First-principles data

compound  symmetry  case  functional  remark  result
amorphous Ga-Zn oxide (Ga:Zn = 2:1)  -  Ga atom (bonded to 4 O; 3.30 Å from the defect) at an O vacancy (charge +2; the missing O was bonded to 2 Ga and 1 Zn; nearest metals Zn at 1.7 Å, Ga at 2.2 Å, Ga at 2.6 Å, Ga at 3.1 Å and Zn at 3.1 Å)  HSE06 on r²SCAN geometries  such values missed their lab check; a learned potential made the glass; includes a lasting rearrangement of the glass  ⁷¹Ga NMR quadrupolar coupling parameter C_Q 19.7 MHz
α-Al₂O₃(1-102) (initially bare) after replacement of 6.6 O/nm² with 2 F per O  -  periodic surface cell, 1.22 nm² in area  r²SCAN+rVV10  a rebuilt layer, which a real surface needn't reach  mean QTAIM (Bader) atomic charge of added F bonded to 2 Al -0.89 e; average F–Al distance for added F with 2 bonded Al neighbours 1.828 angstrom
diamond cubic Si  Fd-3m  Sn on Si's site next to Te on Si's site, charge +1, spin 1/2, about C3v symmetry, nucleus: Si with 4 Si at 2.35 to 2.36 Å, 5.74 Å from the atom with the most spin, mean of 3 alike  PBEsol on HSE06 geometries  probably depends on the cell's size  Voronoi atomic spin population ρ 0.004 electrons
*CH₃C(O)CHCCH₂ → *CH₂CCHC(CH₂)O + *H on the Al/Ru-terminated RuAl(110) facet  -  -  r²SCAN+rVV10//rev-vdW-DF2  the same calculation in rev-vdW-DF2 missed its lab check; the slab's lower magnetic state isn't used  barrier height from the adsorbed reactant to the transition state 0.47 eV; ETS − E(gas-phase reactant) -3.22 eV
gaseous PtBr4  -  name: platinum tetrabromide  G0W0@ωB97X-D3(BJ)//ωB97X-D3(BJ)  not checked against measurements; a ground state's spin is unsure  BE of occupied level 1 (levels counted from the highest, degeneracies grouped) 9.7 eV; BE of occupied level 2 (levels counted from the highest, degeneracies grouped) 9.9 eV; BE of occupied level 3 (levels counted from the highest, degeneracies grouped) 10.1 eV; BE of occupied level 4 (levels counted from the highest, degeneracies grouped) 10.5 eV; BE of occupied level 5 (levels counted from the highest, degeneracies grouped) 10.6 eV; BE of occupied level 6 (levels counted from the highest, degeneracies grouped) 10.9 eV
CCCC(CF)O* → CCCC(C)O* + F* on η2-CuAl(001) (Al/Cu-terminated, axis convention b < c < a)  -  -  rev-vdW-DF2  not checked against measurements; the surface itself rearranges  ΔEr (each adsorbed species calculated separately) -2.14 eV
3C-silicon carbide  F-43m  Co at an interstitial site, N_defect = 1e20 cm^-3, charge state -1, free-carrier scattering omitted  r²SCAN + T-matrix and Boltzmann transport  this method missed its lab check on dopants that give free carriers; the defect's scattering is probably a little low; may not be converged in the phonon mesh  κL (300 K, massless defect, IFC perturbation only) 363 W/(m·K)
GaN(0001) with a full mixed monolayer on the first-layer Ga atoms (75% NH₂, 25% NH₃)  -  band of the wag of NH2 bonded to Ga (mixed with the torsion of NH3 bonded to Ga; torsion of NH2 bonded to Ga; the 3rd highest in wavenumber of 3 such; 2 modes per cell), computational cell 1.0 nm² in area  r²SCAN+rVV10  not checked against measurements; the slab has an unscreened polarization field  infrared intensity per cell for polarization perpendicular to the surface 0.9 km/mol